Relaxed structures from a DFT study of a Ga vacancy near the interface of pseudomorphic Al0.25Ga0.75N on GaN(0001)

They can include metastable forms and reference structures, such as a clean host or a free molecule. Learned potentials proposed many of the starting structures, and made any amorphous part.

A periodic cell (Al20Ga139N160, net moment 1 μB), relaxed in r2SCAN:
319
Lattice="12.7344 0 0 0 11.0283 0 0 0 25.7721" pbc="T T T"
N 0 1.84 0.715
N 3.183 1.838 0.67
N 6.367 1.84 0.715
N 9.551 1.838 0.67
N 1.59 4.594 0.716
N 4.777 4.594 0.714
N 7.957 4.595 0.711
N 11.144 4.594 0.714
N 0 7.352 0.669
N 3.184 7.354 0.715
N 6.368 7.352 0.666
N 9.55 7.354 0.711
N 1.593 10.108 0.715
N 4.774 10.108 0.715
N 7.96 10.108 0.714
N 11.141 10.108 0.715
Ga 1.596 0.922 1.34
Ga 4.77 0.922 1.339
Ga 7.964 0.922 1.339
Ga 11.137 0.922 1.339
Ga 3.184 3.67 1.339
Ga 6.368 3.677 1.349
Ga 9.55 3.671 1.337
Ga 1.586 6.436 1.339
Ga 4.781 6.437 1.338
Ga 7.954 6.436 1.337
Ga 11.146 6.437 1.337
Ga -0.001 9.184 1.339
Ga 6.367 9.184 1.338
Ga 9.55 9.19 1.349
Ga -0.001 3.676 1.351
Ga 3.183 9.19 1.351
N 1.593 0.921 3.295
N 4.772 0.92 3.295
N 7.96 0.92 3.294
N 11.14 0.92 3.295
N -0.001 3.676 3.302
N 3.183 3.675 3.295
N 6.366 3.677 3.301
N 9.55 3.675 3.294
N 1.589 6.435 3.295
N 4.777 6.435 3.294
N 7.956 6.435 3.293
N 11.143 6.435 3.294
N -0.001 9.189 3.295
N 3.183 9.191 3.303
N 6.366 9.188 3.294
N 9.55 9.191 3.301
Ga -0.001 1.838 3.932
Ga 3.183 1.838 3.935
Ga 6.366 1.838 3.931
Ga 9.55 1.839 3.934
Ga 1.591 4.596 3.931
Ga 4.774 4.596 3.931
Ga 7.959 4.596 3.931
Ga 11.141 4.596 3.931
Ga 3.183 7.352 3.931
Ga 6.367 7.353 3.934
Ga 9.55 7.352 3.931
Ga 12.733 7.353 3.935
Ga 1.59 10.11 3.932
Ga 4.776 10.11 3.931
Ga 7.957 10.11 3.931
Ga 11.142 10.11 3.931
N 3.182 1.839 5.889
N 6.366 1.839 5.886
N 9.55 1.839 5.888
N 12.733 1.838 5.887
N 1.591 4.596 5.886
N 4.774 4.596 5.887
N 7.958 4.596 5.886
N 11.141 4.596 5.886
N 3.182 7.353 5.887
N 6.366 7.353 5.888
N 9.549 7.353 5.886
N 12.733 7.353 5.888
N 1.59 10.11 5.887
N 4.774 10.111 5.887
N 7.957 10.11 5.887
N 11.142 10.11 5.887
Ga 1.59 0.919 6.524
Ga 4.774 0.92 6.523
Ga 7.957 0.92 6.522
Ga 11.141 0.92 6.524
Ga 3.182 3.677 6.523
Ga 6.366 3.677 6.522
Ga 9.549 3.677 6.523
Ga 12.733 3.677 6.523
Ga 1.59 6.434 6.523
Ga 4.773 6.434 6.523
Ga 7.958 6.434 6.523
Ga 11.14 6.434 6.523
Ga 3.182 9.191 6.522
Ga 6.366 9.192 6.523
Ga 9.55 9.191 6.523
Ga 12.733 9.192 6.524
N 1.589 0.92 8.479
N 4.773 0.921 8.477
N 7.957 0.922 8.476
N 11.141 0.92 8.478
N 3.18 3.677 8.476
N 6.366 3.677 8.479
N 9.549 3.678 8.477
N 12.733 3.677 8.479
N 1.589 6.434 8.477
N 4.773 6.435 8.478
N 7.957 6.435 8.477
N 11.14 6.434 8.477
N 3.18 9.192 8.479
N 6.365 9.192 8.478
N 9.549 9.191 8.479
N 12.732 9.192 8.478
Ga 3.181 1.839 9.113
Ga 6.366 1.838 9.115
Ga 9.549 1.839 9.113
Ga 12.732 1.838 9.116
Ga 1.591 4.597 9.115
Ga 4.772 4.595 9.111
Ga 7.959 4.597 9.114
Ga 11.14 4.597 9.114
Ga 3.179 7.353 9.112
Ga 6.365 7.354 9.111
Ga 9.549 7.352 9.114
Ga 12.732 7.354 9.113
Ga 1.588 10.111 9.116
Ga 4.773 10.113 9.112
Ga 7.957 10.113 9.112
Ga 11.142 10.111 9.116
N 3.18 1.839 11.066
N 6.365 1.837 11.07
N 9.549 1.84 11.065
N 12.732 1.836 11.072
N 1.592 4.598 11.071
N 4.77 4.595 11.066
N 7.96 4.599 11.07
N 11.14 4.597 11.068
N 3.177 7.352 11.067
N 6.364 7.354 11.067
N 9.548 7.351 11.071
N 12.731 7.354 11.065
N 1.586 10.111 11.073
N 4.772 10.115 11.068
N 7.957 10.116 11.067
N 11.143 10.112 11.071
Ga 1.59 0.92 11.711
Ga 4.771 0.923 11.71
Ga 7.959 0.924 11.712
Ga 11.138 0.921 11.712
Ga 3.18 3.675 11.71
Ga 6.365 3.678 11.697
Ga 9.551 3.676 11.709
Ga 12.732 3.677 11.699
Ga 1.585 6.435 11.71
Ga 4.768 6.432 11.695
Ga 7.957 6.435 11.704
Ga 11.142 6.434 11.709
Ga 3.18 9.192 11.699
Ga 6.365 9.198 11.696
Ga 9.548 9.193 11.698
Ga 12.73 9.189 11.713
N -0.001 3.675 13.646
N 6.364 3.682 13.641
N 3.182 9.19 13.648
N 9.544 9.193 13.642
N 1.621 0.935 13.671
N 4.743 0.94 13.67
N 7.988 0.944 13.673
N 11.109 0.938 13.671
N 3.181 3.641 13.67
N 9.552 3.645 13.664
N 4.796 6.447 13.652
N 11.17 6.448 13.663
N 1.556 6.451 13.669
N 7.924 6.454 13.676
N 6.366 9.167 13.653
N 12.729 9.154 13.673
Al 6.36 7.358 14.215
Al 3.181 1.838 14.274
Ga 6.365 1.847 14.29
Al 9.55 1.846 14.277
Ga 12.732 1.838 14.287
Ga 1.589 4.595 14.287
Ga 4.774 4.595 14.284
Ga 7.959 4.607 14.295
Ga 11.142 4.596 14.287
Ga 9.541 7.348 14.292
Ga 3.18 7.351 14.284
Al 12.727 7.35 14.276
Ga 1.588 10.107 14.289
Ga 4.774 10.113 14.284
Ga 7.959 10.114 14.285
Ga 11.135 10.109 14.291
N 6.146 7.481 16.088
N 3.179 1.836 16.169
N 9.562 1.833 16.172
N 0.005 1.874 16.244
N 6.355 1.868 16.248
N 7.931 4.393 16.198
N 1.562 4.575 16.244
N 4.798 4.572 16.244
N 11.185 4.572 16.244
N 0.011 7.348 16.171
N 3.176 7.384 16.243
N 9.718 7.483 16.195
N 1.622 10.088 16.245
N 4.738 10.098 16.243
N 7.989 10.105 16.245
N 11.117 10.103 16.247
Al 0.005 3.673 16.848
Al 3.182 9.187 16.846
Ga 12.731 9.178 16.849
Ga 1.596 0.918 16.851
Ga 4.76 0.926 16.854
Ga 7.967 0.94 16.851
Ga 11.144 0.928 16.855
Ga 3.176 3.663 16.852
Al 6.345 3.672 16.866
Ga 9.57 3.676 16.863
Ga 1.583 6.43 16.854
Ga 4.753 6.405 16.875
Ga 11.156 6.418 16.863
Ga 6.379 9.228 16.874
Al 9.545 9.219 16.866
N 0.003 3.675 18.739
N 6.358 3.67 18.748
N 3.184 9.188 18.737
N 9.552 9.202 18.748
N 1.626 0.937 18.808
N 4.739 0.938 18.81
N 7.992 0.94 18.809
N 11.114 0.938 18.811
N 3.183 3.637 18.809
N 9.562 3.631 18.812
N 1.561 6.45 18.809
N 4.801 6.448 18.813
N 11.188 6.447 18.811
N 0.001 9.15 18.807
N 6.366 9.162 18.813
N 7.933 6.449 18.96
Ga 0.002 1.845 19.416
Al 3.182 1.838 19.415
Ga 6.367 1.841 19.418
Al 9.554 1.836 19.415
Ga 1.586 4.59 19.416
Ga 4.781 4.588 19.424
Ga 7.959 4.585 19.389
Ga 11.151 4.59 19.42
Al 0.004 7.351 19.414
Ga 3.179 7.36 19.418
Al 6.358 7.358 19.398
Ga 9.559 7.358 19.388
Ga 1.597 10.105 19.413
Ga 4.764 10.109 19.418
Ga 7.968 10.11 19.423
Ga 11.142 10.107 19.417
N 3.184 1.838 21.303
N 9.553 1.835 21.303
N 0.004 7.352 21.302
N 6.36 7.357 21.298
N 0.002 1.876 21.373
N 6.366 1.873 21.374
N 1.56 4.575 21.373
N 4.807 4.575 21.377
N 7.927 4.566 21.369
N 11.178 4.575 21.375
N 3.183 7.39 21.373
N 9.561 7.394 21.369
N 1.626 10.09 21.37
N 4.741 10.091 21.373
N 7.992 10.091 21.376
N 11.114 10.091 21.373
Ga 1.599 0.922 21.977
Ga 4.768 0.923 21.978
Ga 7.967 0.924 21.979
Ga 11.138 0.923 21.977
Al 0.001 3.676 21.979
Ga 3.183 3.667 21.979
Al 6.369 3.674 21.975
Ga 9.551 3.667 21.974
Ga 1.585 6.436 21.978
Ga 4.781 6.437 21.977
Ga 7.956 6.435 21.953
Ga 11.15 6.438 21.974
Ga 0.001 9.182 21.977
Al 3.183 9.19 21.978
Ga 6.367 9.184 21.976
Al 9.554 9.19 21.975
N 1.627 0.939 23.933
N 4.74 0.939 23.933
N 7.994 0.94 23.934
N 11.108 0.939 23.933
N 3.183 3.635 23.934
N 9.552 3.635 23.931
N 0.001 3.676 23.87
N 6.367 3.675 23.868
N 1.557 6.453 23.933
N 4.81 6.453 23.932
N 7.924 6.453 23.92
N 11.179 6.453 23.931
N 0.001 9.15 23.933
N 3.183 9.19 23.87
N 6.367 9.15 23.932
N 9.551 9.191 23.868
Ga 0.001 1.842 24.535
Al 3.184 1.838 24.545
Ga 6.367 1.843 24.535
Al 9.551 1.839 24.544
Ga 1.588 4.593 24.536
Ga 4.78 4.592 24.534
Ga 7.956 4.595 24.529
Ga 11.146 4.593 24.533
Al 0 7.352 24.544
Ga 3.184 7.356 24.535
Al 6.37 7.351 24.539
Ga 9.549 7.355 24.529
Ga 1.596 10.107 24.536
Ga 4.772 10.107 24.535
Ga 7.964 10.107 24.534
Ga 11.139 10.107 24.534

A periodic cell (Al20Ga139N160, charge +4, net moment 1 μB), relaxed in r2SCAN:
319
Lattice="12.7344 0 0 0 11.0283 0 0 0 25.7721" pbc="T T T"
N 3.177 1.832 0.672
N 6.361 1.837 0.712
N 9.544 1.836 0.667
N 12.726 1.835 0.716
N 1.582 4.59 0.716
N 4.771 4.59 0.709
N 7.95 4.592 0.709
N 11.135 4.592 0.707
N 3.178 7.348 0.711
N 6.363 7.346 0.664
N 9.542 7.349 0.709
N 12.724 7.346 0.665
N 1.586 10.103 0.716
N 4.77 10.102 0.712
N 7.955 10.101 0.705
N 11.131 10.102 0.709
Ga 1.592 0.918 1.342
Ga 4.766 0.917 1.339
Ga 7.959 0.916 1.336
Ga 11.131 0.917 1.339
Ga 3.179 3.666 1.339
Ga 9.545 3.667 1.34
Ga 1.58 6.433 1.339
Ga 4.777 6.431 1.339
Ga 7.948 6.432 1.342
Ga 11.141 6.432 1.341
Ga 6.364 9.178 1.339
Ga 12.727 9.179 1.339
Ga 6.363 3.672 1.351
Ga 12.727 3.672 1.351
Ga 3.18 9.185 1.35
Ga 9.545 9.185 1.352
N 1.59 0.919 3.297
N 4.771 0.918 3.295
N 7.957 0.917 3.293
N 11.136 0.918 3.295
N 3.181 3.673 3.295
N 6.364 3.675 3.302
N 9.546 3.673 3.296
N 12.729 3.676 3.303
N 1.586 6.434 3.295
N 4.775 6.433 3.295
N 7.954 6.433 3.298
N 11.139 6.433 3.297
N 3.181 9.189 3.301
N 6.365 9.186 3.296
N 9.546 9.188 3.304
N 12.729 9.186 3.296
Ga 3.179 1.837 3.939
Ga 6.362 1.836 3.935
Ga 9.544 1.837 3.937
Ga 12.728 1.836 3.934
Ga 1.587 4.595 3.934
Ga 4.769 4.595 3.934
Ga 7.953 4.595 3.937
Ga 11.135 4.595 3.936
Ga 3.178 7.351 3.934
Ga 6.362 7.351 3.94
Ga 9.545 7.351 3.939
Ga 12.728 7.351 3.939
Ga 1.586 10.108 3.934
Ga 4.771 10.109 3.935
Ga 7.952 10.109 3.937
Ga 11.137 10.109 3.936
N 0.002 1.839 5.889
N 3.187 1.839 5.893
N 6.369 1.839 5.891
N 9.551 1.839 5.891
N 1.596 4.596 5.89
N 4.777 4.596 5.889
N 7.96 4.598 5.894
N 11.144 4.598 5.893
N 0.002 7.352 5.895
N 3.188 7.353 5.889
N 6.37 7.353 5.896
N 9.553 7.354 5.898
N 1.596 10.11 5.89
N 4.778 10.111 5.89
N 7.961 10.112 5.895
N 11.143 10.111 5.894
Ga 1.597 0.92 6.525
Ga 4.781 0.919 6.529
Ga 7.962 0.922 6.529
Ga 11.146 0.923 6.524
Ga 0.007 3.677 6.524
Ga 3.19 3.677 6.528
Ga 6.368 3.676 6.526
Ga 9.554 3.676 6.523
Ga 1.6 6.433 6.524
Ga 4.779 6.432 6.526
Ga 7.963 6.435 6.53
Ga 11.148 6.434 6.529
Ga 0.006 9.193 6.523
Ga 3.19 9.191 6.527
Ga 6.37 9.193 6.525
Ga 9.554 9.193 6.53
N 1.6 0.923 8.482
N 4.784 0.92 8.488
N 7.963 0.926 8.491
N 11.147 0.928 8.484
N 0.009 3.68 8.485
N 3.193 3.68 8.487
N 6.369 3.679 8.487
N 9.556 3.678 8.482
N 1.605 6.437 8.483
N 4.782 6.434 8.484
N 7.967 6.438 8.498
N 11.15 6.437 8.497
N 0.009 9.197 8.482
N 3.195 9.192 8.489
N 6.373 9.195 8.485
N 9.556 9.197 8.501
Ga 0.01 1.84 9.11
Ga 3.192 1.841 9.113
Ga 6.369 1.844 9.121
Ga 9.555 1.844 9.114
Ga 1.603 4.599 9.111
Ga 4.78 4.6 9.123
Ga 7.963 4.59 9.102
Ga 11.148 4.589 9.104
Ga 0.019 7.36 9.099
Ga 3.196 7.354 9.118
Ga 6.365 7.36 9.103
Ga 9.56 7.357 9.11
Ga 1.603 10.115 9.111
Ga 4.784 10.114 9.122
Ga 7.954 10.119 9.113
Ga 11.158 10.122 9.104
N 0.013 1.84 11.074
N 3.197 1.84 11.072
N 6.372 1.85 11.09
N 9.556 1.853 11.082
N 1.607 4.602 11.075
N 4.786 4.606 11.094
N 7.965 4.593 11.072
N 11.147 4.588 11.078
N 0.03 7.364 11.066
N 3.207 7.353 11.087
N 6.37 7.361 11.07
N 9.568 7.361 11.12
N 1.607 10.114 11.074
N 4.798 10.111 11.091
N 7.953 10.123 11.089
N 11.165 10.131 11.075
Ga 7.937 6.422 11.638
Ga 11.199 6.42 11.638
Ga 9.564 9.243 11.641
Ga 1.608 0.923 11.7
Ga 4.783 0.922 11.712
Ga 7.962 0.939 11.708
Ga 11.152 0.944 11.703
Ga 0.021 3.675 11.685
Ga 3.194 3.674 11.705
Ga 6.374 3.685 11.714
Ga 9.547 3.686 11.713
Ga 1.619 6.436 11.703
Ga 4.793 6.439 11.727
Ga 0.022 9.203 11.696
Ga 3.199 9.196 11.697
Ga 6.373 9.182 11.727
N 0.009 3.685 13.643
N 1.633 0.939 13.667
N 4.764 0.933 13.684
N 7.995 0.951 13.68
N 11.108 0.965 13.678
N 3.192 3.638 13.673
N 6.394 3.709 13.688
N 9.531 3.682 13.709
N 1.588 6.459 13.676
N 4.857 6.459 13.717
N 7.958 6.461 13.651
N 11.213 6.451 13.668
N 6.395 9.118 13.726
N 0.012 9.169 13.67
N 3.205 9.194 13.653
N 9.569 9.224 13.659
Ga 9.584 7.363 13.843
Al 0.039 7.374 14.248
Ga 0.019 1.844 14.265
Al 3.195 1.833 14.27
Ga 6.37 1.858 14.283
Al 9.544 1.868 14.275
Ga 1.606 4.598 14.275
Ga 4.769 4.593 14.293
Ga 11.156 4.586 14.256
Ga 7.957 4.658 14.327
Al 6.433 7.315 14.322
Ga 3.216 7.36 14.279
Ga 1.617 10.117 14.278
Ga 4.795 10.103 14.291
Ga 7.955 10.133 14.267
Ga 11.178 10.143 14.26
N 3.192 1.811 16.167
N 0.018 1.873 16.227
N 6.365 1.931 16.243
N 9.518 1.926 16.18
N 1.551 4.582 16.239
N 4.754 4.56 16.246
N 11.17 4.573 16.224
N 0.023 7.38 16.151
N 3.242 7.385 16.241
N 1.644 10.079 16.238
N 7.983 10.127 16.228
N 11.136 10.136 16.225
N 6.583 7.12 16.323
N 4.807 10.039 16.252
N 7.82 4.862 16.385
Al 0.028 3.643 16.844
Ga 1.611 0.905 16.852
Ga 4.781 0.908 16.853
Ga 7.929 1.006 16.861
Ga 11.146 1.017 16.851
Ga 3.158 3.637 16.857
Al 6.288 3.718 16.886
Ga 9.517 3.768 16.883
Ga 11.473 6.272 16.94
Ga 1.664 6.429 16.853
Ga 4.785 6.373 16.887
N 7.825 6.359 16.897
Ga 6.429 9.138 16.885
Ga 0.026 9.213 16.864
Al 3.211 9.183 16.852
Al 9.558 9.594 16.95
N 7.82 6.394 18.476
N 6.315 3.652 18.748
N 12.707 3.673 18.724
N 3.171 9.18 18.734
N 9.534 9.186 18.712
N 1.607 0.93 18.8
N 4.727 0.92 18.799
N 7.975 0.93 18.8
N 11.087 0.936 18.793
N 3.15 3.622 18.805
N 9.523 3.644 18.802
N 1.531 6.448 18.793
N 4.756 6.426 18.813
N 11.155 6.448 18.776
N 6.36 9.137 18.804
N 12.723 9.153 18.799
Ga 9.492 7.331 19.294
Al 3.166 1.824 19.419
Ga 6.335 1.826 19.433
Al 9.53 1.832 19.419
Ga 12.728 1.837 19.424
Ga 1.565 4.583 19.424
Ga 4.733 4.57 19.442
Ga 7.899 4.557 19.368
Ga 11.128 4.557 19.441
Al 6.305 7.333 19.351
Al 0.001 7.37 19.431
Ga 3.153 7.358 19.431
Ga 1.597 10.106 19.425
Ga 4.747 10.097 19.421
Ga 7.923 10.111 19.442
Ga 11.154 10.112 19.438
N 6.366 7.328 21.233
N 3.17 1.825 21.299
N 9.533 1.834 21.292
N 7.903 4.583 21.313
N 12.713 7.346 21.295
N 9.508 7.369 21.256
N 6.353 1.865 21.37
N 12.716 1.869 21.365
N 1.538 4.569 21.366
N 4.783 4.564 21.374
N 11.157 4.571 21.363
N 3.165 7.382 21.37
N 1.61 10.082 21.368
N 4.731 10.076 21.363
N 7.976 10.083 21.362
N 11.092 10.081 21.362
Ga 1.585 0.915 21.985
Ga 4.753 0.911 21.986
Ga 7.951 0.918 21.986
Ga 11.117 0.921 21.985
Ga 3.161 3.654 21.988
Al 6.347 3.67 21.969
Ga 9.524 3.666 21.969
Al 12.72 3.668 21.985
Ga 1.568 6.426 21.987
Ga 4.769 6.427 21.967
Ga 7.932 6.427 21.961
Ga 11.118 6.435 21.956
Al 3.169 9.182 21.984
Ga 6.351 9.16 21.964
Al 9.531 9.17 21.95
Ga 12.724 9.178 21.987
N 9.538 9.171 23.839
N 1.612 0.933 23.932
N 4.729 0.931 23.931
N 7.982 0.929 23.928
N 11.093 0.931 23.928
N 3.169 3.629 23.933
N 9.532 3.632 23.915
N 6.359 3.671 23.855
N 12.718 3.67 23.868
N 1.542 6.446 23.931
N 4.802 6.449 23.916
N 7.913 6.447 23.905
N 11.155 6.452 23.904
N 6.356 9.136 23.912
N 12.721 9.145 23.929
N 3.171 9.185 23.868
Al 3.171 1.831 24.547
Ga 6.356 1.837 24.534
Al 9.537 1.833 24.542
Ga 12.721 1.836 24.538
Ga 1.574 4.586 24.54
Ga 4.769 4.587 24.529
Ga 7.941 4.589 24.532
Ga 11.129 4.59 24.527
Al 6.356 7.344 24.538
Ga 9.535 7.349 24.533
Al 12.717 7.346 24.539
Ga 3.173 7.35 24.533
Ga 1.584 10.101 24.539
Ga 4.762 10.098 24.533
Ga 7.952 10.093 24.524
Ga 11.121 10.097 24.529

A periodic cell (Al20Ga139N160, charge +2, net moment 1 μB), relaxed in r2SCAN:
319
Lattice="12.7344 0 0 0 11.0283 0 0 0 25.7721" pbc="T T T"
N 3.175 1.833 0.67
N 6.359 1.837 0.71
N 9.541 1.836 0.661
N 12.724 1.836 0.711
N 1.58 4.59 0.712
N 4.769 4.59 0.708
N 7.948 4.592 0.707
N 11.133 4.593 0.703
N 3.175 7.349 0.709
N 6.36 7.347 0.661
N 9.54 7.35 0.705
N 12.721 7.347 0.66
N 1.583 10.103 0.712
N 4.768 10.102 0.71
N 7.953 10.102 0.702
N 11.129 10.103 0.704
Ga 1.588 0.918 1.342
Ga 4.763 0.917 1.341
Ga 7.956 0.917 1.337
Ga 11.127 0.918 1.338
Ga 3.175 3.667 1.34
Ga 9.542 3.667 1.339
Ga 1.576 6.433 1.339
Ga 4.772 6.432 1.339
Ga 7.945 6.433 1.341
Ga 11.137 6.433 1.339
Ga 6.361 9.179 1.34
Ga 12.723 9.18 1.338
Ga 6.359 3.672 1.352
Ga 12.723 3.673 1.351
Ga 3.176 9.186 1.351
Ga 9.541 9.186 1.351
N 1.591 0.919 3.297
N 4.772 0.918 3.297
N 7.958 0.918 3.293
N 11.137 0.919 3.294
N 3.182 3.674 3.296
N 6.365 3.675 3.303
N 9.547 3.673 3.295
N 12.73 3.676 3.302
N 1.587 6.434 3.295
N 4.776 6.433 3.295
N 7.955 6.433 3.296
N 11.141 6.434 3.295
N 3.182 9.189 3.302
N 6.366 9.187 3.295
N 9.547 9.189 3.302
N 12.731 9.187 3.294
Ga 3.183 1.838 3.937
Ga 6.366 1.836 3.934
Ga 9.548 1.837 3.935
Ga 12.731 1.837 3.931
Ga 1.591 4.595 3.932
Ga 4.773 4.595 3.933
Ga 7.957 4.595 3.934
Ga 11.139 4.595 3.933
Ga 3.183 7.351 3.932
Ga 6.365 7.352 3.937
Ga 9.549 7.351 3.934
Ga 12.732 7.352 3.935
Ga 1.59 10.108 3.932
Ga 4.775 10.109 3.934
Ga 7.956 10.11 3.934
Ga 11.141 10.109 3.932
N 0.004 1.84 5.891
N 3.19 1.84 5.895
N 6.372 1.84 5.895
N 9.553 1.841 5.895
N 1.597 4.597 5.892
N 4.78 4.598 5.893
N 7.962 4.598 5.894
N 11.145 4.598 5.893
N 0.005 7.354 5.894
N 3.191 7.354 5.892
N 6.372 7.355 5.896
N 9.555 7.355 5.895
N 1.598 10.111 5.892
N 4.782 10.111 5.894
N 7.963 10.113 5.895
N 11.146 10.112 5.893
Ga 1.597 0.922 6.521
Ga 4.782 0.92 6.527
Ga 7.962 0.922 6.529
Ga 11.146 0.923 6.523
Ga 0.005 3.679 6.521
Ga 3.19 3.679 6.525
Ga 6.371 3.679 6.526
Ga 9.554 3.679 6.523
Ga 1.6 6.436 6.522
Ga 4.781 6.434 6.526
Ga 7.964 6.436 6.525
Ga 11.148 6.435 6.523
Ga 0.005 9.194 6.521
Ga 3.191 9.192 6.525
Ga 6.372 9.193 6.526
Ga 9.555 9.195 6.525
N 1.603 0.925 8.483
N 4.788 0.922 8.492
N 7.967 0.924 8.496
N 11.15 0.928 8.487
N 0.01 3.683 8.487
N 3.198 3.682 8.489
N 6.377 3.682 8.493
N 9.558 3.683 8.488
N 1.608 6.439 8.486
N 4.79 6.437 8.491
N 7.971 6.439 8.492
N 11.155 6.438 8.489
N 0.011 9.198 8.485
N 3.199 9.194 8.492
N 6.379 9.194 8.492
N 9.56 9.199 8.494
Ga 0.012 1.843 9.109
Ga 3.196 1.842 9.112
Ga 6.375 1.846 9.123
Ga 9.559 1.847 9.115
Ga 1.605 4.601 9.11
Ga 4.786 4.602 9.124
Ga 7.968 4.601 9.114
Ga 11.15 4.598 9.11
Ga 0.018 7.36 9.103
Ga 3.201 7.355 9.118
Ga 6.378 7.357 9.115
Ga 9.565 7.359 9.107
Ga 1.606 10.116 9.109
Ga 4.791 10.114 9.122
Ga 7.965 10.116 9.12
Ga 11.157 10.12 9.109
N 0.015 1.843 11.075
N 3.202 1.842 11.074
N 6.381 1.853 11.094
N 9.559 1.857 11.084
N 1.611 4.603 11.076
N 4.792 4.606 11.098
N 7.973 4.611 11.088
N 11.149 4.601 11.084
N 0.027 7.363 11.07
N 3.215 7.354 11.088
N 6.391 7.356 11.087
N 9.575 7.363 11.085
N 1.613 10.118 11.074
N 4.806 10.112 11.094
N 7.967 10.117 11.099
N 11.163 10.127 11.081
Ga 1.609 0.927 11.701
Ga 4.79 0.925 11.714
Ga 7.971 0.934 11.711
Ga 11.153 0.942 11.704
Ga 0.018 3.683 11.687
Ga 3.197 3.677 11.706
Ga 6.385 3.691 11.718
Ga 9.553 3.691 11.719
Ga 1.619 6.439 11.701
Ga 4.805 6.441 11.73
Ga 7.982 6.445 11.69
Ga 11.177 6.441 11.674
Ga 0.024 9.203 11.696
Ga 3.204 9.197 11.698
Ga 6.383 9.181 11.732
Ga 9.573 9.209 11.677
N 0.011 3.69 13.644
N 1.635 0.945 13.669
N 4.768 0.935 13.686
N 8.001 0.948 13.683
N 11.113 0.971 13.677
N 3.195 3.64 13.674
N 6.4 3.71 13.694
N 9.534 3.682 13.711
N 1.598 6.46 13.671
N 4.865 6.459 13.721
N 8 6.483 13.694
N 11.221 6.46 13.668
N 6.4 9.118 13.731
N 0.022 9.175 13.666
N 3.211 9.195 13.654
N 9.582 9.214 13.668
Al 0.049 7.377 14.25
Ga 9.621 7.376 14.179
Al 3.198 1.835 14.271
Ga 0.018 1.853 14.273
Ga 6.379 1.855 14.288
Al 9.548 1.87 14.277
Ga 1.607 4.602 14.277
Ga 4.773 4.593 14.296
Ga 11.159 4.599 14.264
Ga 7.963 4.667 14.333
Al 6.446 7.312 14.329
Ga 3.221 7.36 14.284
Ga 1.621 10.121 14.277
Ga 4.803 10.102 14.292
Ga 7.971 10.126 14.272
Ga 11.183 10.148 14.263
N 0.037 7.384 16.147
N 3.193 1.813 16.167
N 0.006 1.896 16.233
N 6.376 1.912 16.248
N 9.517 1.924 16.179
N 1.549 4.584 16.236
N 4.752 4.552 16.25
N 11.152 4.613 16.226
N 3.231 7.382 16.244
N 1.652 10.093 16.237
N 8.008 10.096 16.232
N 11.147 10.149 16.225
N 6.563 7.109 16.331
N 4.81 10.036 16.253
N 7.804 4.85 16.393
Ga 1.6 0.92 16.848
Ga 11.137 0.999 16.848
Al 12.733 3.687 16.841
Ga 1.621 6.434 16.849
Ga 11.248 6.435 16.822
Ga 0.03 9.213 16.845
Al 3.209 9.182 16.849
Ga 4.783 0.904 16.851
Ga 7.953 0.966 16.858
Ga 3.148 3.639 16.855
Al 6.287 3.702 16.887
Ga 9.522 3.77 16.874
N 7.792 6.338 16.909
Ga 4.769 6.369 16.887
Ga 6.437 9.133 16.88
Al 9.592 9.384 16.86
N 7.801 6.383 18.481
N 12.702 3.677 18.723
N 11.139 6.456 18.744
N 3.169 9.18 18.733
N 9.533 9.178 18.688
N 1.602 0.932 18.798
N 4.723 0.918 18.798
N 7.973 0.928 18.799
N 11.086 0.939 18.792
N 3.145 3.62 18.804
N 6.307 3.645 18.75
N 9.519 3.644 18.797
N 1.526 6.447 18.793
N 4.747 6.423 18.815
N 6.359 9.134 18.802
N 12.721 9.154 18.788
Al 6.298 7.331 19.349
Ga 9.494 7.332 19.292
Al 3.161 1.823 19.415
Ga 6.336 1.818 19.428
Al 9.53 1.833 19.411
Ga 12.719 1.843 19.415
Ga 1.558 4.585 19.418
Ga 4.728 4.567 19.44
Ga 7.895 4.553 19.363
Ga 11.125 4.584 19.409
Ga 3.142 7.356 19.425
Al 12.714 7.361 19.399
Ga 1.588 10.105 19.416
Ga 4.747 10.094 19.416
Ga 7.94 10.102 19.418
Ga 11.139 10.107 19.411
N 6.359 7.327 21.232
N 3.166 1.825 21.296
N 9.53 1.834 21.287
N 7.897 4.581 21.31
N 11.152 4.574 21.346
N 12.705 7.345 21.276
N 9.5 7.368 21.258
N 7.975 10.081 21.349
N 11.086 10.08 21.347
N 6.349 1.863 21.367
N 12.713 1.87 21.36
N 1.535 4.569 21.362
N 4.779 4.562 21.374
N 3.159 7.382 21.367
N 1.606 10.082 21.361
N 4.728 10.075 21.36
Ga 11.114 6.435 21.947
Al 9.528 9.17 21.944
Ga 1.579 0.915 21.981
Ga 4.75 0.91 21.984
Ga 7.949 0.915 21.979
Ga 11.114 0.917 21.975
Ga 3.155 3.654 21.986
Al 6.344 3.667 21.968
Ga 9.524 3.667 21.96
Al 12.712 3.67 21.975
Ga 1.558 6.428 21.978
Ga 4.763 6.427 21.966
Ga 7.927 6.426 21.959
Al 3.164 9.182 21.98
Ga 6.351 9.161 21.958
Ga 12.716 9.175 21.973
N 9.536 9.172 23.833
N 1.61 0.933 23.927
N 4.727 0.931 23.928
N 7.98 0.928 23.922
N 11.091 0.93 23.92
N 3.166 3.629 23.93
N 9.53 3.632 23.907
N 6.356 3.67 23.853
N 12.714 3.671 23.859
N 1.538 6.447 23.923
N 4.798 6.449 23.914
N 7.909 6.446 23.903
N 11.153 6.452 23.898
N 6.354 9.136 23.907
N 12.718 9.144 23.918
N 3.168 9.185 23.863
Al 3.169 1.83 24.549
Ga 6.354 1.836 24.535
Al 9.536 1.833 24.538
Ga 12.718 1.837 24.537
Ga 1.57 4.587 24.538
Ga 4.766 4.587 24.532
Ga 7.94 4.587 24.533
Ga 11.127 4.59 24.526
Al 6.354 7.344 24.539
Ga 9.534 7.349 24.531
Al 12.714 7.346 24.537
Ga 3.169 7.35 24.533
Ga 1.581 10.101 24.538
Ga 4.76 10.097 24.534
Ga 7.951 10.093 24.525
Ga 11.12 10.097 24.527
